Compound	Space group	Theory	Result
SrNb2O6	P-31m, trigonal	r²SCAN	electrons per atom (filled shells, Nb 4d) 2.5; band centre from the valence band top (filled shells, Nb 4d) -3.33 eV; electrons per atom (filled shells, O 2p) 4.9; band centre from the valence band top (filled shells, O 2p) -1.76 eV
Ta5GaSn2	I4/mcm, tetragonal	r²SCAN	formation energy -0.14 eV per atom